At the PBEsol level, the (111) surface of Rh (Fm-3m) (19.7 Å film) shows a DOS near EF (about ±0.2 eV) of 1.403 states/eV per atom.

At the PBE level, Ta2Nb4CN2 (C2) shows a lattice parameter a of 5.344 Å, a cell parameter along the b axis of 9.262 Å, a length of lattice vector c of 4.962 Å and a lattice angle β of the conventional cell of 90.18 degrees.

At the r²SCAN level, the (100) facet of β-cesium trichlorochromate(II) (6.2 Å film) (remark: not the ground state) shows an ionization energy of 3.54 eV.

At the GFN1-xTB (tight binding) level, Al2Ga2P3As (Cm) shows a volume per atom of 22.0 Å3/atom.

According to PBE+D3(BJ), a neutral cadmium vacancy defect (Vac_Cd) in CdZn3O4 (P3m1) (32-atom cell) (remark: doubtful: the moment doesn't fit the electron count, so bands are partly filled on this k-mesh) has a net μ_spin per cell of 1.774 μB and a max. atomic spin moment ms of 0.399 μB.

At the PBEsol level, a neutral oxygen vacancy defect (Vac_O) (next to 2 Hf and 1 Sn) in Hf2SnGeO8 (Immm) (36-atom cell) shows a calculated largest spacing between adjacent energy levels near the Fermi level of 1.701 eV and a calculated electronic gap between occupied and empty levels of 1.701 eV.

According to PBE, the (100) B3Al2As5 surface (C2) (12.4 Å film) has an electron affinity χ of 3.72 eV.

According to HSE06, the (110) surface of zinc-blende SiGe (F-43m) (9.9 Å film, hydrogen-capped) has a calculated minimum direct band gap of 1.822 eV.

According to PBEsol, the (010) PtNiCu2 surface (Cm) (6.6 Å film) has a DOS near EF (about ±0.2 eV) of 0.975 states/eV per atom, a spin polarization near the Fermi level of -42.30 % and a max. atomic spin moment ms of 0.581 μB.

According to LDA, the (0001) Cu2ZrP2 surface (P-3m1) (6.1 Å film) (remark: doubtful: it includes the strain energy of another functional's geometry) has a surface formation energy of 0.90 J/m^2.

According to vdW-DF-cx, a neutral H interstitial in WMoN2 (Pmm2) (32-atom cell) has a DOS near EF (about ±0.4 eV) of 0.484 states/eV per atom.

At the PBEsol level, a neutral gold vacancy defect (Vac_Au) in LaAuAl3 (I4mm) (25-atom cell, from the pure elements) shows a formation energy E_f of 2.52 eV.